* glassy Al2O3–ZnO–SiO2–GeO2 (20.5 mol% Al2O3, 34.9 mol% ZnO, 24.1 mol% SiO2, 20.5 mol% GeO2): r2SCAN+rVV10 (remark: a learned potential made the glass) ρ 3.771 g/cm3, Young modulus 90.6 GPa, average cation CN 4.32, average nearest-neighbor bond length 1.826 Å, energy of formation ΔEf -2.47 eV per atom
* melt-quenched amorphous Ta49Mo19W6Si26 (at.%): r2SCAN (remark: a learned potential made the glass) ρ 12.65 g/cm3, ⟨CN⟩ 12.3, average nearest-neighbor bond length 2.872 Å, energy of formation ΔEf -0.147 eV per atom
* amorphous Al38Si33Y29 oxide: a learned potential ρ 3.429 g/cm3, number density of atoms 76.50 atoms/nm³, average cation coordination 4.87
* glassy SiO2–B2O3 (78.8 mol% SiO2, 21.2 mol% B2O3): r2SCAN+rVV10 (remark: a learned potential made the glass) ρ 2.078 g/cm3, Young modulus 44.0 GPa, average cation CN 3.65, average nearest-neighbor bond length 1.546 Å, energy of formation ΔEf -2.83 eV per atom
* glassy Al2O3–HfO2–ZrO2–La2O3 (62.5 mol% Al2O3, 16.7 mol% HfO2, 16.7 mol% ZrO2, 4.2 mol% La2O3): r2SCAN+rVV10 (remark: a learned potential made the glass) ρ 4.410 g/cm3, Young modulus 141 GPa, average cation CN 5.07, average nearest-neighbor bond length 1.940 Å, energy of formation ΔEf -3.35 eV per atom
* glassy Al2O3–TiO2 (37.9 mol% Al2O3, 62.1 mol% TiO2): r2SCAN+rVV10 (remark: a learned potential made the glass) ρ 3.628 g/cm3, Young modulus 154 GPa, average cation CN 5.19, average nearest-neighbor bond length 1.884 Å, energy of formation ΔEf -3.26 eV per atom
* glassy TiO2–GeO2–Ta2O5 (76.4 mol% TiO2, 18.8 mol% GeO2, 4.7 mol% Ta2O5): r2SCAN+rVV10 (remark: a learned potential made the glass) ρ 4.472 g/cm3, Young modulus 108 GPa, average cation CN 5.41, average nearest-neighbor bond length 1.916 Å, energy of formation ΔEf -2.98 eV per atom
* amorphous Zr49Hf28Ta23 oxide: r2SCAN+rVV10 (remark: a learned potential made the glass) ρ 7.337 g/cm3, Young modulus 140 GPa, average cation CN 6.55, average nearest-neighbor bond length 2.107 Å, energy of formation ΔEf -3.53 eV per atom
* glassy SnO2–Ga2O3–WO3–HfO2 (67.7 mol% SnO2, 7.5 mol% Ga2O3, 15.1 mol% WO3, 9.7 mol% HfO2): r2SCAN+rVV10 (remark: a learned potential made the glass) ρ 6.718 g/cm3, Young modulus 113 GPa, average cation CN 5.66, average nearest-neighbor bond length 2.023 Å, energy of formation ΔEf -2.02 eV per atom
* glassy Al2O3–CaO–P2O5 (43.7 mol% Al2O3, 41.3 mol% CaO, 15.1 mol% P2O5): r2SCAN+rVV10 (remark: a learned potential made the glass) ρ 2.930 g/cm3, Young modulus 95.1 GPa, average cation CN 4.83, average nearest-neighbor bond length 1.961 Å, energy of formation ΔEf -3.13 eV per atom
* glassy Hf0.51Al0.49O1.41N0.23: r2SCAN+rVV10 (remark: a learned potential made the glass) ρ 7.092 g/cm3, Young modulus 171 GPa, average cation CN 5.46, average nearest-neighbor bond length 1.999 Å, energy of formation ΔEf -3.20 eV per atom
* glassy Al2O3–Y2O3–SiO2 (34.6 mol% Al2O3, 22.8 mol% Y2O3, 42.5 mol% SiO2): a learned potential ρ 3.490 g/cm3, number density of atoms 77.58 atoms/nm³, average cation coordination 4.928